DFT (r2SCAN) run on monoclinic Cu2CdGeS3Se (space group Cm) finished: E_f = -0.51 eV per atom
DFT (PBEsol) run on Pr2CuNi3B4 (space group C222) finished: D(E) averaged from about 0.2 eV below to about 0.2 eV above EF = 1.872 states/eV per atom, DOS spin polarization near EF = 63.63 %, highest spin magnetic moment among all atomic sites = 1.875 μB
DFT (r2SCAN) run on Mg4SO3 (space group Amm2) finished: E_f = -2.41 eV per atom
DFT (r2SCAN) run on trigonal ScLaPt2Al2 (space group P-3m1), P = 12 GPa finished: cell volume per atom = 18.3 A^3/atom
rSCAN run on orthorhombic SrZnInSi2 (space group Imm2) finished: D(E) averaged from about 0.2 eV below to about 0.2 eV above EF = 0.208 states/eV per atom
DFT (PBEsol) run on rhombohedral LiAuH2 (space group R-3m) finished: elastic stiffness coefficient c44 = 21.90 GPa, VRH Poisson's ratio = 0.283, polycrystalline P-wave velocity = 2.914 km s⁻¹, isotropic aggregate VS = 1.603 km s⁻¹, ΘD (elastic) = 246.5 K
hybrid DFT (HSE06) run on Cs3BrI2 (space group P-3m1) finished: ρ_calc = 3.610 g/cm3, average nearest-neighbor distance = 3.804 Å, lattice parameter a = 5.409 Å, c-axis length = 13.30 Å, average Cs-site bond length (6 nearest neighbors) = 3.831 Å
PET-OMAD-S (machine-learned potential) run on tetragonal bismuth oxytelluride (space group I4/mmm) finished: cell volume per atom = 19.8 A^3/atom